Calculated properties

| Formula | Space group | System | Method | Remark | Result |
|---|---|---|---|---|---|
| bcc Sb | - | at 2 GPa | HSE06 | - | density of states within about 0.2 eV of the Fermi energy 0.512 states/eV per atom; avg. Fermi velocity vF 17.03 10⁵ m/s |
| LuScMn4C4 | F222, no. 22 | - | HSE06 | - | density of states within about 0.2 eV of the Fermi energy 0.266 states/eV per atom |
| Y4SnBiS2 | P2/m, no. 10 | - | WC | - | density of states within about 0.2 eV of the Fermi energy 0.380 states/eV per atom |
| Cu3BiSe4 | I-42m, no. 121 | - | AM05 | - | density of states within about 0.2 eV of the Fermi energy 0.614 states/eV per atom |
| Hf3ZrC2 | Pm, no. 6 | +1% uniaxial strain along [010] | WC | - | density of states within about 0.2 eV of the Fermi energy 0.554 states/eV per atom |
| CaCu2Si2 | I4/mmm, no. 139 | at 16 GPa | AM05 | - | density of states within about 0.2 eV of the Fermi energy 0.285 states/eV per atom |
| TiPt3Au2 | Cmmm, no. 65 | - | r2SCAN+rVV10 | - | density of states within about 0.2 eV of the Fermi energy 0.450 states/eV per atom |
| AgInAl5 | P4/mmm, no. 123 | on the lattice of AgInGa5 | HISS+SOC | - | density of states within about 0.2 eV of the Fermi energy 0.241 states/eV per atom |
| CoPd2PtTe6 | R-3, no. 148 | - | r²SCAN | - | density of states within about 0.2 eV of the Fermi energy 0.466 states/eV per atom |
| HfAl8 | I4/mmm, no. 139 | - | r²SCAN | - | density of states within about 0.2 eV of the Fermi energy 0.430 states/eV per atom |
| Ta3C4 | Immm, no. 71 | - | r²SCAN | doubtful: the cell's symmetry or starting geometry may have kept it from a lower structure | density of states within about 0.2 eV of the Fermi energy 0.373 states/eV per atom |
| TiAg | Pm-3m, no. 221 | - | HSE06 | - | density of states within about 0.2 eV of the Fermi energy 0.530 states/eV per atom; spin polarization near the Fermi level 1.20 %; largest local magnetic moment (spin contribution) 1.063 μB |